r²SCAN+rVV10 predicts that the band of the bend of OH bonded to Si (mixed with the motion of the slab's own bonds; 10 modes per cell) on α-quartz SiO2(10-10) with 7.6 vicinal silanols per nm² (A_cell = 1.3 nm²) (remark: such values missed their lab check in r2SCAN+rVV10) has an ω_harm (lowest mode of the band) of 1003 1/cm and a position of the band's highest-lying mode in the harmonic approximation of 1055 1/cm.

rev-vdW-DF2//r²SCAN+rVV10 gives Si(110), H-capped at every top Si atom, with Cl in place of 9.6 H per nm² (A = 1.25 nm² per surface cell) (remark: r2SCAN+rVV10 missed its lab check on level shifts) a shift of the vacuum level from the unmodified surface, relative to the potential deep in the slab of 1.17 eV.

ωB97M-V//ωB97X-D3(BJ) gives the gas-phase dissociation InCl3(NHMe2)⁺ (in loosely held pieces) → InCl3 + HNMe2⁺ (remark: not checked against measurements) a dissociation energy D_0 of 0.49 eV.

r²SCAN+rVV10 predicts that the reaction O-H* + AlEt3 → O-AlEt2* + C2H6 (first ligand exchange) on hydroxyl-terminated α-Al2O3(0001), 15.3 bridging OH per nm² (lateral cell area of 1.37 nm²) (remark: this method missed its lab check on barriers; a higher saddle may lie on the way) has an activation energy from the adsorbed state of 0.66 eV, a transition-state energy relative to the separated reactants of -1.14 eV and a backward barrier from the adsorbed products of 1.53 eV.

HSE06 ΔSCF predicts that an O atom (bonded to 2 Si at 1.62 to 1.68 Å with an angle of 118°; 3.7 Å from the defect's centre; 0.5 Å into the Si from the interface) at a Si dangling bond (backed by three Si, a centre of the Pb family) with added F (charge 0; 0.5 Å into the Si from the interface) in a stack of SiO2/Si(001) (model 3) (remark: atoms' shifts narrowly missed their lab check; one small model of the interface) has an O 1s core-level shift relative to the same atom in the defect-free structure of -0.05 eV.

optB88-vdW//rev-vdW-DF2 gives atomic chlorine adsorbed as a layer on Al-terminated RuAl(100) (lateral cell area: 1.07 nm²) (remark: not checked against measurements; the surface itself rearranges; at best metastable in rev-vdW-DF2) an average formation energy per adsorbate at a coverage of 12.1 nm⁻², relative to gas-phase Cl2 of -1.82 eV.

HSE06 on r²SCAN+rVV10 geometries gives P42/nmc ZrO2 containing 12.5 cation% Y, 6.25 cation% Ce and compensating vacancies on 3.12% of O sites (no applied stress, one SQS realization with cell contents Zr26Y4Ce2O62) (remark: not checked against measurements) a calculated band gap E_g (counting any defect levels) of 3.86 eV.

HSE06 on r²SCAN geometries predicts that an O atom (bonded to 1 In, 2 Ga and 1 Zn; 2.57 Å from the defect) at an O vacancy holding one H (charge +1; as H on metal; the missing O was bonded to 3 In and 1 Zn; nearest metals In at 2.1 Å, In at 2.1 Å, In at 2.5 Å, Zn at 2.7 Å and Ga at 3.1 Å) in amorphous InGaZnO4 quenched at 3 K/ps (remark: such values missed their lab check; a learned potential made the glass) has an oxygen-17 quadrupolar coupling C_Q of 1.97 MHz.